Computed values

compound, case, functional, remark, result
*CH3CH(CH2)NCHCHNCH(CH3)CH3 → *CH3CH(CH3)NCHCHNC(CH2)CH3 + *H on NiAl(100) (Al-terminated), -, harmonic transition-state theory on r2SCAN+rVV10//rev-vdW-DF2, the same calculation in rev-vdW-DF2 missed its lab check on barriers, "200 °C forward rate constant, log10(k/s⁻¹) 5.7; 300 °C forward rate constant, log10(k/s⁻¹) 7.0; 400 °C forward rate constant, log10(k/s⁻¹) 7.9; base-10 logarithm of the per-site reverse rate constant in s⁻¹ at 300 °C and unit coverages 6.3"
dissociation step *(CH3)2NNH2 → *N(CH3)2 + *NH2 on Br/Mo(110) with 5.3 Br atoms per nm² already on the surface, slab area 1.12 × 10⁻¹⁴ cm² per cell, harmonic transition-state theory on rev-vdW-DF2, "this method missed its lab check on clean surfaces' barriers; the layer rearranges into a higher form than its reference, and a lower one may exist; may be too fast, as any rise to the separated fragments isn't counted", "200 °C forward rate constant, log10(k/s⁻¹) 9.1; 300 °C forward rate constant, log10(k/s⁻¹) 9.9; 400 °C forward rate constant, log10(k/s⁻¹) 10.4"
the reaction Hf(NH)Br3* → HfNBr3* + H* on Hf/N-terminated HfN(100), -, harmonic transition-state theory on RPBE//rev-vdW-DF2, -, "200 °C forward rate constant, log10(k/s⁻¹) -5.6; 300 °C forward rate constant, log10(k/s⁻¹) -2.4; 400 °C forward rate constant, log10(k/s⁻¹) -0.1; base-10 logarithm of the per-site reverse rate constant in s⁻¹ at 300 °C and unit coverages -1.1"
the reaction RhF6* + Si* → RhF5* + SiF* on Rh(111) precovered with 9.9 Si per nm², 1.01 nm² cell, harmonic transition-state theory on r2SCAN+rVV10//rev-vdW-DF2, "the same calculation in rev-vdW-DF2 missed its lab check on clean surfaces' barriers; an adsorbed state may be short-lived; it may split as it lands; the surface itself rearranges; only an estimate, as no saddle converged; the slab's lower magnetic state isn't used; may be too fast, as any rise to the separated fragments isn't counted", "common logarithm of the rate constant of the forward reaction in s⁻¹ per site, at 200 °C and unit coverages 6.7; common logarithm of the rate constant of the forward reaction in s⁻¹ per site, at 300 °C and unit coverages 7.8; common logarithm of the rate constant of the forward reaction in s⁻¹ per site, at 400 °C and unit coverages 8.5"
"loss of one Cl atom from adsorbed IrCl(CO)3 to the Ir(111) surface, leaving Ir(CO)3* and Cl*, at a CO precoverage of 5.8 per nm²", slab area 1.03 × 10⁻¹⁴ cm² per cell, harmonic transition-state theory on rev-vdW-DF2, "this method missed its lab check on clean surfaces' barriers; the layer rearranges into a higher form than its reference, and a lower one may exist; may be too fast, as any rise to the separated fragments isn't counted", "200 °C forward rate constant, log10(k/s⁻¹) 10.2; 300 °C forward rate constant, log10(k/s⁻¹) 10.6; 400 °C forward rate constant, log10(k/s⁻¹) 10.9; log10 of the unblocked reaction probability per gas-surface encounter at 300 °C (no blocking by the layer) 0.0"
conversion of adsorbed CH3OH to adsorbed CH3O plus adsorbed hydrogen on Ru(0001) covered beforehand by 2.9 TMM per nm², "1.02 nm² cell, tmm: trimethylenemethane", harmonic transition-state theory on optB88-vdW//rev-vdW-DF2, the same calculation in rev-vdW-DF2 missed its lab check on clean surfaces' barriers, "200 °C forward rate constant, log10(k/s⁻¹) 2.3; 300 °C forward rate constant, log10(k/s⁻¹) 3.7; 400 °C forward rate constant, log10(k/s⁻¹) 4.7; base-10 logarithm of the per-site reverse rate constant in s⁻¹ at 300 °C and unit coverages 1.6; log10 of the unblocked reaction probability per gas-surface encounter at 300 °C (no blocking by the layer) -8.5"
reaction Ni(cyclo[CCHCHCHCH])(Cp)* → Ni(Cp)* + cyclo[CCHCHCHCH]* on Ni-terminated δ-Ni2Si(100) (axes b < a < c), -, harmonic transition-state theory on optB88-vdW//rev-vdW-DF2, "the same calculation in rev-vdW-DF2 missed its lab check on barriers; an adsorbate's ring lies on the surface, and has nearly left its metal", "200 °C forward rate constant, log10(k/s⁻¹) 6.9; 300 °C forward rate constant, log10(k/s⁻¹) 8.0; 400 °C forward rate constant, log10(k/s⁻¹) 8.7"
the reaction Al(CH3)2Cl* → Al(CH3)2* + Cl* on Al-terminated Al3Ta(110) precovered with 7.2 Br per nm², 1.4 nm² cell, harmonic transition-state theory on r2SCAN+rVV10//rev-vdW-DF2, "the same calculation in rev-vdW-DF2 missed its lab check on clean surfaces' barriers; the surface itself rearranges; the layer rearranges into a lower form than its reference; the layer has a lower arrangement that the search missed; counts from the reactant's rearranged layer; may include a further rebuilding of the surface; may be too fast, as any rise to the separated fragments isn't counted", "200 °C forward rate constant, log10(k/s⁻¹) 5.6; 300 °C forward rate constant, log10(k/s⁻¹) 6.9; 400 °C forward rate constant, log10(k/s⁻¹) 7.8"
elementary step NH3* + F* → NH2* + HF* on Co/Si-terminated CoSi2(110), -, harmonic transition-state theory on RPBE//rev-vdW-DF2, -, "common logarithm of the rate constant of the forward reaction in s⁻¹ per site, at 200 °C and unit coverages -1.8; common logarithm of the rate constant of the forward reaction in s⁻¹ per site, at 300 °C and unit coverages 0.7; common logarithm of the rate constant of the forward reaction in s⁻¹ per site, at 400 °C and unit coverages 2.5; base-10 logarithm of the per-site reverse rate constant in s⁻¹ at 300 °C and unit coverages 7.7"
Al–CH3CH(CH2)CH3 bond scission in Al(CH3CH(CH2)CH3)3* giving Al(CH3CH(CH2)CH3)2* + CH3CH(CH2)CH3* on Al-terminated Ni2Al3(10-11), -, harmonic transition-state theory on rev-vdW-DF2, this method missed its lab check on barriers, "200 °C forward rate constant, log10(k/s⁻¹) 12.5; 300 °C forward rate constant, log10(k/s⁻¹) 12.5; 400 °C forward rate constant, log10(k/s⁻¹) 12.5; base-10 logarithm of the per-site reverse rate constant in s⁻¹ at 300 °C and unit coverages 4.2; log10 of the reactive sticking coefficient at 300 °C 0.0"
"EtCp ligand loss, Al(CH3CH(CH2)CH3)2(EtCp)* → Al(CH3CH(CH2)CH3)2* + EtCp*, on the Al/Ru-terminated RuAl(110) surface", -, harmonic transition-state theory on r2SCAN+rVV10//rev-vdW-DF2, "the same calculation in rev-vdW-DF2 missed its lab check on barriers; an adsorbate's ring lies on the surface, and has nearly left its metal; the slab's lower magnetic state isn't used", "200 °C forward rate constant, log10(k/s⁻¹) 9.5; 300 °C forward rate constant, log10(k/s⁻¹) 10.3; 400 °C forward rate constant, log10(k/s⁻¹) 10.8"
surface reaction TiI4* + SiCl3* → TiI3* + SiCl3I* on an Si-terminated (021) slab of C49-TiSi2 (axes a < c < b), -, harmonic transition-state theory on RPBE//rev-vdW-DF2, "the surface itself rearranges; the barrier may be too low, as DFT didn't follow the whole path", "common logarithm of the rate constant of the forward reaction in s⁻¹ per site, at 200 °C and unit coverages -1.1; common logarithm of the rate constant of the forward reaction in s⁻¹ per site, at 300 °C and unit coverages 1.4; common logarithm of the rate constant of the forward reaction in s⁻¹ per site, at 400 °C and unit coverages 3.1; base-10 logarithm of the per-site reverse rate constant in s⁻¹ at 300 °C and unit coverages 4.0"
reaction Ta((CH3)3CN)(HN(CH3)2)(N(CH3)2)2N* → Ta((CH3)3CN)(N(CH3)2)2N* + HN(CH3)2* on N-terminated ε-TaN(10-11), -, harmonic transition-state theory on RPBE//rev-vdW-DF2, -, "200 °C forward rate constant, log10(k/s⁻¹) 10.9; 300 °C forward rate constant, log10(k/s⁻¹) 11.3; 400 °C forward rate constant, log10(k/s⁻¹) 11.7; base-10 logarithm of the per-site reverse rate constant in s⁻¹ at 300 °C and unit coverages -6.7"
MoI2_ads + H_ads → MoI_ads + HI_ads on mixed Mo/Si-terminated tetragonal MoSi2(110), -, harmonic transition-state theory on RPBE//rev-vdW-DF2, "a lower path, on which other bonds change too, may exist", "common logarithm of the rate constant of the forward reaction in s⁻¹ per site, at 200 °C and unit coverages -7.6; common logarithm of the rate constant of the forward reaction in s⁻¹ per site, at 300 °C and unit coverages -4.0; common logarithm of the rate constant of the forward reaction in s⁻¹ per site, at 400 °C and unit coverages -1.5; base-10 logarithm of the per-site reverse rate constant in s⁻¹ at 300 °C and unit coverages 11.1"